{"formula": "In₃PAs₂", "sg": "I-4m2, #119", "case": "(100)-oriented surface, 8.5 Å thick", "xc": "DFT (r2SCAN)", "conduction band minimum below the vacuum level [eV]": 4.0}
{"formula": "W2MoSi4Ge2", "sg": "C2", "xc": "PET-OMat-S (machine-learned potential)", "lowest Γ-point phonon frequency excluding acoustic modes (imaginary reported as negative) [cm^-1]": 125.5}
{"formula": "In6AsP2Sb3", "sg": "P31m", "case": "(10-10) surface, 20.1 Å film", "xc": "PBE+D4", "remark": "doubtful: it includes the strain energy of another functional's geometry", "surface formation energy [J m⁻²]": 0.5}
{"formula": "HfZrTiGeO₈", "sg": "I-4, #82", "case": "neutral fluorine at an interstitial site, 24-atom cell, chemical potentials of the pure elements", "xc": "DFT (PBE)", "remark": "doubtful: it includes the strain energy of another functional's geometry", "defect formation enthalpy ΔHf [eV]": 1.6}